Relaxed structures from a DFT study of atomic O adsorbed on Ru(0001) precovered with 2.9 CH2CHCH2 per nm²

They can include metastable forms and reference structures, such as a clean host or a free molecule. Learned potentials proposed many of the starting structures, and made any amorphous part.

A slab (C9H15ORu64), relaxed in rev-vdW-DF2 with the first 32 atoms held:
89
Lattice="10.8425 0 0 -5.4212 9.3898 0 0 0 22.5" pbc="T T F"
Ru 0 1.565 6
Ru 2.711 1.565 6
Ru 5.421 1.565 6
Ru 8.132 1.565 6
Ru -1.355 3.912 6
Ru 1.355 3.912 6
Ru 4.066 3.912 6
Ru 6.777 3.912 6
Ru -2.711 6.26 6
Ru 0 6.26 6
Ru 2.711 6.26 6
Ru 5.421 6.26 6
Ru -4.066 8.607 6
Ru -1.355 8.607 6
Ru 1.355 8.607 6
Ru 4.066 8.607 6
Ru 1.355 0.783 8.138
Ru 4.066 0.783 8.138
Ru 6.777 0.783 8.138
Ru 9.487 0.783 8.138
Ru 0 3.13 8.138
Ru 2.711 3.13 8.138
Ru 5.421 3.13 8.138
Ru 8.132 3.13 8.138
Ru -1.355 5.477 8.138
Ru 1.355 5.477 8.138
Ru 4.066 5.477 8.138
Ru 6.777 5.477 8.138
Ru -2.711 7.825 8.138
Ru 0 7.825 8.138
Ru 2.711 7.825 8.138
Ru 5.421 7.825 8.138
Ru 4.072 8.604 10.227
Ru 0.002 1.558 10.272
Ru 2.719 1.575 10.271
Ru 5.413 1.558 10.27
Ru 8.138 1.564 10.283
Ru -1.35 3.91 10.274
Ru 1.368 3.912 10.261
Ru 4.081 3.9 10.274
Ru 6.781 3.9 10.259
Ru -2.705 6.256 10.273
Ru 0.005 6.256 10.276
Ru 2.716 6.254 10.283
Ru 5.424 6.261 10.275
Ru -4.06 8.605 10.284
Ru -1.354 8.609 10.26
Ru 1.365 8.602 10.271
Ru 4.059 0.783 12.322
Ru 2.723 3.132 12.325
Ru 5.424 3.118 12.324
Ru 8.161 3.102 12.312
Ru -1.352 5.474 12.313
Ru 1.368 5.509 12.312
Ru -2.743 7.818 12.31
Ru 1.389 0.783 12.371
Ru 6.765 0.804 12.372
Ru 9.466 0.83 12.362
Ru -0.02 3.135 12.382
Ru 4.057 5.447 12.376
Ru 6.797 5.492 12.375
Ru 0.013 7.797 12.379
Ru 2.68 7.78 12.361
Ru 5.474 7.818 12.364
O 4.068 8.602 13.565
C 1.293 2.331 14.39
C 5.428 4.762 14.392
C 0.052 9.345 14.394
H 4.521 0.534 14.461
C 6.681 0.724 14.536
C 1.355 0.9 14.532
H 2.272 2.866 14.455
C 0.116 3.141 14.55
H 5.409 3.646 14.457
C 4.157 5.418 14.541
C 6.717 5.383 14.542
C -0.059 7.92 14.546
H 7.555 0.192 14.931
H 0.456 0.41 14.925
H 2.287 0.497 14.939
H 6.565 1.735 14.938
H 0.278 4.168 14.895
H 7.528 4.736 14.892
H 3.341 4.808 14.944
H 4.178 6.441 14.933
H -1.029 7.545 14.893
H -0.752 2.651 15.006
H 6.72 6.381 14.996
H 0.8 7.412 15.001

A slab (C9H15ORu64), relaxed in rev-vdW-DF2 with the first 32 atoms held:
89
Lattice="10.8425 0 0 -5.4212 9.3898 0 0 0 22.5" pbc="T T F"
Ru 0 1.565 6
Ru 2.711 1.565 6
Ru 5.421 1.565 6
Ru 8.132 1.565 6
Ru -1.355 3.912 6
Ru 1.355 3.912 6
Ru 4.066 3.912 6
Ru 6.777 3.912 6
Ru -2.711 6.26 6
Ru 0 6.26 6
Ru 2.711 6.26 6
Ru 5.421 6.26 6
Ru -4.066 8.607 6
Ru -1.355 8.607 6
Ru 1.355 8.607 6
Ru 4.066 8.607 6
Ru 1.355 0.783 8.138
Ru 4.066 0.783 8.138
Ru 6.777 0.783 8.138
Ru 9.487 0.783 8.138
Ru 0 3.13 8.138
Ru 2.711 3.13 8.138
Ru 5.421 3.13 8.138
Ru 8.132 3.13 8.138
Ru -1.355 5.477 8.138
Ru 1.355 5.477 8.138
Ru 4.066 5.477 8.138
Ru 6.777 5.477 8.138
Ru -2.711 7.825 8.138
Ru 0 7.825 8.138
Ru 2.711 7.825 8.138
Ru 5.421 7.825 8.138
Ru -1.328 8.609 10.245
Ru 4.072 8.598 10.229
Ru 0.008 1.566 10.273
Ru 2.721 1.569 10.276
Ru 5.421 1.571 10.259
Ru 8.145 1.56 10.275
Ru -1.347 3.907 10.288
Ru 1.362 3.908 10.266
Ru 4.064 3.903 10.266
Ru 6.783 3.907 10.268
Ru -2.701 6.244 10.261
Ru 0.001 6.265 10.29
Ru 2.718 6.265 10.27
Ru 5.431 6.265 10.28
Ru -4.07 8.604 10.286
Ru 1.369 8.608 10.302
Ru 1.393 0.808 12.344
Ru 4.048 0.791 12.323
Ru -0.018 3.091 12.319
Ru 5.427 3.132 12.316
Ru -1.323 5.472 12.347
Ru 1.362 5.494 12.326
Ru 6.751 5.504 12.304
Ru 6.76 0.789 12.372
Ru 9.517 0.84 12.368
Ru 2.705 3.125 12.38
Ru 8.159 3.138 12.391
Ru 4.092 5.448 12.374
Ru -2.731 7.807 12.365
Ru 0.041 7.785 12.352
Ru 2.656 7.805 12.374
Ru 5.445 7.786 12.371
O 4.064 8.616 13.566
C -1.348 7.155 14.204
C -2.625 9.32 14.156
H 3.749 0.506 14.361
C 6.821 2.375 14.374
H 5.825 2.884 14.427
C 2.752 4.716 14.375
H 1.796 5.304 14.416
H -0.385 7.704 14.414
C 6.803 0.943 14.53
C 2.621 3.293 14.538
C 3.96 5.471 14.543
C -2.563 7.902 14.478
H 1.938 0.477 14.598
C 7.965 3.227 14.551
H -1.294 6.147 14.656
H 3.853 6.518 14.844
H 7.716 0.487 14.931
H 1.642 2.94 14.881
H 7.751 4.253 14.871
H 5.885 0.523 14.954
H 3.463 2.788 15.029
H 8.84 2.782 15.036
H 4.793 4.951 15.032
H -3.371 7.443 15.054

A slab (C9H15ORu64), relaxed in rev-vdW-DF2 with the first 32 atoms held:
89
Lattice="10.8425 0 0 -5.4212 9.3898 0 0 0 22.5" pbc="T T F"
Ru 0 1.565 6
Ru 2.711 1.565 6
Ru 5.421 1.565 6
Ru 8.132 1.565 6
Ru -1.355 3.912 6
Ru 1.355 3.912 6
Ru 4.066 3.912 6
Ru 6.777 3.912 6
Ru -2.711 6.26 6
Ru 0 6.26 6
Ru 2.711 6.26 6
Ru 5.421 6.26 6
Ru -4.066 8.607 6
Ru -1.355 8.607 6
Ru 1.355 8.607 6
Ru 4.066 8.607 6
Ru 1.355 0.783 8.138
Ru 4.066 0.783 8.138
Ru 6.777 0.783 8.138
Ru 9.487 0.783 8.138
Ru 0 3.13 8.138
Ru 2.711 3.13 8.138
Ru 5.421 3.13 8.138
Ru 8.132 3.13 8.138
Ru -1.355 5.477 8.138
Ru 1.355 5.477 8.138
Ru 4.066 5.477 8.138
Ru 6.777 5.477 8.138
Ru -2.711 7.825 8.138
Ru 0 7.825 8.138
Ru 2.711 7.825 8.138
Ru 5.421 7.825 8.138
Ru 6.785 3.89 10.249
Ru 4.073 8.61 10.239
Ru 0.001 1.555 10.266
Ru 2.717 1.566 10.269
Ru 5.412 1.561 10.252
Ru 8.139 1.559 10.29
Ru -1.346 3.905 10.278
Ru 1.363 3.91 10.265
Ru 4.07 3.9 10.275
Ru -2.691 6.262 10.26
Ru 0.007 6.255 10.283
Ru 2.716 6.255 10.278
Ru 5.421 6.271 10.285
Ru -4.064 8.586 10.283
Ru -1.346 8.609 10.272
Ru 1.365 8.599 10.276
Ru 1.4 0.763 12.324
Ru 4.057 0.773 12.32
Ru 5.402 3.139 12.326
Ru 8.172 3.116 12.336
Ru 4.064 5.432 12.344
Ru -1.345 5.465 12.334
Ru 1.386 5.517 12.314
Ru -2.753 7.852 12.31
Ru 6.763 0.797 12.366
Ru 9.472 0.828 12.363
Ru -0.007 3.112 12.378
Ru 2.715 3.132 12.377
Ru 6.786 5.506 12.366
Ru 0.01 7.795 12.391
Ru 2.679 7.77 12.373
Ru 5.476 7.827 12.38
O 4.066 8.611 13.571
C 8.017 4.647 14.182
C 5.507 4.655 14.164
H 4.485 0.492 14.45
H 1.359 1.242 14.432
C 1.336 2.362 14.373
H 5.49 3.542 14.366
H 8.027 3.534 14.378
C 0.019 9.305 14.385
C 6.658 0.674 14.524
C 0.051 2.979 14.539
C 2.596 3.034 14.537
C 6.764 5.313 14.48
H -1.923 5.106 14.626
H 4.605 5.12 14.61
C -0.111 7.885 14.557
H 7.523 0.128 14.92
H -0.758 2.326 14.884
H 3.421 2.427 14.923
H -1.094 7.532 14.888
H 6.544 1.675 14.952
H 0.057 3.971 15.008
H 2.543 4.033 14.986
H 0.733 7.366 15.023
H 6.758 6.243 15.055
